transition-state theory on r2SCAN+rVV10 predicts that tetrakis(dimethylamido)zirconium adsorbed on a full inhibitor layer of butanethiol (bound by BuSH → C4H9* + S* + ½ H2; 2.7 per nm²), less one molecule per cell, on bare tungsten(110) (1.48 nm² supercell, gas pressure 10 Pa) (remark: not checked against measurements; its electronic state is in doubt; with estimated vibrations) has a log10 of the equilibrium fractional coverage of the molecular (non-dissociated) precursor state at 250 °C, ignoring its reactions of -5.2.
transition-state theory on HSE06-D3(BJ)//r2SCAN+rVV10 gives MoCl5 adsorbed on (101) surface of α-cristobalite SiO2 at a coverage of 4.9 NH2 nm⁻² (1.63 nm² supercell, gas pressure 10 Pa) (remark: not checked against measurements; the slab has a lower form; the surface is metastable, as it has a lower form) a log10 of the equilibrium fractional coverage of the molecular (non-dissociated) precursor state at 250 °C, ignoring its reactions of 0.0.
transition-state theory on r2SCAN+rVV10 gives (2,4-dimethylpentadienyl)(ethylcyclopentadienyl)ruthenium adsorbed on a full inhibitor layer of butanal (bound by butanal → C4H7O* + ½ H2; 3.8 per nm²), less one molecule per cell, on bare ruthenium(0001) (1.57 nm² supercell, gas pressure 10 Pa) (remark: not checked against measurements; with estimated vibrations) a log10 of the equilibrium fractional coverage of the molecular (non-dissociated) precursor state at 250 °C, ignoring its reactions of -8.6.
transition-state theory on r2SCAN+rVV10 predicts that phenol adsorbed on bare copper(111) (0.88 nm² supercell, gas pressure 10 Pa) has a log10 of the equilibrium fractional coverage of the molecular (non-dissociated) precursor state at 250 °C, ignoring its reactions of -3.6.
transition-state theory on optB88-vdW//r2SCAN+rVV10 gives HfCl4 adsorbed on β-Si3N4(0001) slab carrying 6.0 OH and 6.0 NH surface groups per nm² (1.50 nm² supercell, gas pressure 10 Pa) (remark: not checked against measurements; includes a surface proton's move; the slab has a lower form) a log10 of the equilibrium fractional coverage of the molecular (non-dissociated) precursor state at 250 °C, ignoring its reactions of -0.2.